Pb2Sn2SeSTe2 (space group Pm), -0.5% biaxial strain in the (001) plane | PBE (remark: doubtful: the gap is so narrow that the bands may be inverted) | average electron effective mass 0.16 m_0
NiO (space group R-3m) | mBJ | average electron effective mass 0.37 m_0
tetragonal BaSrZr2O6 (space group P4/mmm), +1.8% shear strain between [100] and [001] | r²SCAN+rVV10 (remark: doubtful: the result may have an error that comes from the set-up or the analysis) | average electron effective mass 0.52 m_0
rhombohedral CuInO2 (space group R-3m), on the lattice of CuRhO2 | PBEsol | average electron effective mass 0.54 m_0
orthorhombic ordered In0.75Ga0.25P (space group Amm2), +0.75% biaxial strain in the (001) plane | LDA | average electron effective mass 0.05 m_0
Ba2LaVO6 (space group C2/m) | PBEsol (remark: doubtful) | average electron effective mass 0.97 m_0
BeMgO2 (space group P3m1) | mBJ | average electron effective mass 0.68 m_0
Ta2O5 (space group Pmmn), +0.75% uniaxial strain along [010] | PBE | average electron effective mass 0.46 m_0
tetragonal Pb2ZrTiO6 (space group P4mm), +2.4% biaxial strain in the (110) plane | PBEsol (remark: doubtful) | average electron effective mass 0.73 m_0
Y2Si2O7 (space group P21/m), -1% uniaxial strain along [100] | PBE | average electron effective mass 0.49 m_0
Rb2HfF6 (space group P-3m1) | RPBE | average electron effective mass 0.56 m_0
alpha-Si3N4 (space group P31c), -1% uniaxial strain along [0001] | PBEsol | average electron effective mass 0.68 m_0; vs measured: Si3N4 (amorphous): electron mass 0.5 m_e (film, approximate value)
cubic KCaZrBiO6 (space group F-43m), on the lattice of KCaZrNbO6 | RPBE | average electron effective mass 0.36 m_0
tetragonal ScSi2NbO8 (space group I-4m2) | PBEsol | average electron effective mass 1.88 m_0
monoclinic PbSbS2Br (space group C2/m), +2% uniaxial strain along [100] | PBEsol | average electron effective mass 0.31 m_0
monoclinic ordered Sn0.75Ge0.25O2 (space group C2/m), -4.5% uniaxial strain along [100], other dimensions held | PBEsol | average electron effective mass 0.18 m_0
cubic ordered Ge0.125Si0.875 (space group P-43m) | PBE | average electron effective mass 0.29 m_0
trigonal GeBiSb3S7 (space group P3m1) | LDA (VWN) | average electron effective mass 0.20 m_0
trigonal In2GaAlN4 (space group P3m1) | PBE | average electron effective mass 0.08 m_0
monoclinic YLuSi2O7 (space group C2/m), -1.5% biaxial strain in the (100) plane | PBEsol | average electron effective mass 0.48 m_0
BiSbSeTe2, 2D form, +3% uniaxial strain in its plane, at right angles to a shortest lattice vector | PW91 | average electron effective mass 0.10 m_0
rhombohedral Li2TaAsO6 (space group R-3) | LDA | average electron effective mass 0.68 m_0
monoclinic Hf2ZrGeO8 (space group P2/m), -0.5% biaxial strain in the (001) plane | PBEsol | average electron effective mass 0.55 m_0
orthorhombic Si2GeO6 (space group C222), -1% biaxial strain in the (001) plane | r2SCAN | average electron effective mass 0.54 m_0
InB5N6 (space group P-62m), at 6 GPa | r²SCAN+D3(BJ) | average electron effective mass 0.31 m_0
pyrochlore In2Ge2O7, at 4 GPa | r²SCAN+D3(BJ) | average electron effective mass 0.23 m_0
trigonal TiSn4S8Se2 (space group P3m1) | optB88-vdW (remark: doubtful: the gap is so narrow that the bands may be inverted) | average electron effective mass 0.47 m_0
orthorhombic ZrSi2O6 (space group C222), -2.4% biaxial strain in the (001) plane | PBEsol | average electron effective mass 0.62 m_0
monoclinic TaVO5 (space group P21/m), -1.5% biaxial strain in the (010) plane | PBEsol (remark: doubtful) | average electron effective mass 4.52 m_0
trigonal Pb2SnI6 (space group P-3m1) | rVV10 | average electron effective mass 0.31 m_0
monoclinic ScGa2AlO6 (space group Cm), +3% biaxial strain in the (001) plane | LDA | average electron effective mass 0.35 m_0
Rb6ClBr5 (space group C2/m), +1% biaxial strain in the (100) plane, other dimensions held | r2SCAN | average electron effective mass 0.34 m_0